Calculated properties

1. sylvanite (AgAuTe4), -4.5% biaxial strain in the (100) plane: GGA-PBEsol average in-plane normal stress (+ tensile, − compressive) -2.289 GPa
2. Ti3HfO8 (Cm), -3.6% biaxial strain in the (001) plane: GGA-PBEsol average in-plane normal stress (+ tensile, − compressive) -12.18 GPa
3. Si2GeO6 (C222), +2.4% biaxial strain in the (100) plane, other dimensions held: GGA-PBEsol average in-plane normal stress (+ tensile, − compressive) 5.740 GPa
4. shandite (Pb2Ni3S2), +3% biaxial strain in the (0001) plane: SCAN average in-plane normal stress (+ tensile, − compressive) 3.127 GPa
5. Hf3NbO8 (P-4m2), -2% biaxial strain in the (001) plane: GGA-PBE average in-plane normal stress (+ tensile, − compressive) -11.74 GPa
6. Ta2Zn4O9 (P-3c1), +3% biaxial strain in the (10-10) plane: LDA average in-plane normal stress (+ tensile, − compressive) 7.531 GPa
7. YCd4PO4 (P4/mmm), +2.4% biaxial strain in the (001) plane, other dimensions held: GGA-PBE average in-plane normal stress (+ tensile, − compressive) 4.793 GPa
8. indium germanate (In2Ge2O7) (Fd-3m), +2.4% biaxial strain in the (001) plane: r²SCAN average in-plane normal stress (+ tensile, − compressive) 10.14 GPa
9. Ge3Si (P3m1), -2.25% biaxial strain in the (0001) plane, other dimensions held: GGA-PBEsol average in-plane normal stress (+ tensile, − compressive) -4.950 GPa
10. Nb2Ta2HfN5 (I4mm), +0.8% biaxial strain in the (001) plane: GGA-PBEsol average in-plane normal stress (+ tensile, − compressive) 6.229 GPa
11. hafnia (HfO2) (C2/m), +1.6% biaxial strain in the (100) plane: r²SCAN average in-plane normal stress (+ tensile, − compressive) 4.533 GPa
12. FeNiB2 (Pmn21), +2% biaxial strain in the (001) plane: GGA-PBEsol average in-plane normal stress (+ tensile, − compressive) 9.644 GPa
13. Zr2SrBaO6 (Amm2), -3% biaxial strain in the (010) plane: GGA-PBE average in-plane normal stress (+ tensile, − compressive) -9.872 GPa
14. Co6WTa (P-6m2), -1.2% biaxial strain in the (11-20) plane: GGA-PBEsol (remark: doubtful) average in-plane normal stress (+ tensile, − compressive) -6.972 GPa
15. CdRbSb (P4/nmm), +2.4% biaxial strain in the (001) plane, other dimensions held: rSCAN average in-plane normal stress (+ tensile, − compressive) 1.193 GPa
16. Rh2O3(II)-type indium(III) oxide, -1.5% biaxial strain in the (100) plane, other dimensions held: GGA-PBE average in-plane normal stress (+ tensile, − compressive) -5.815 GPa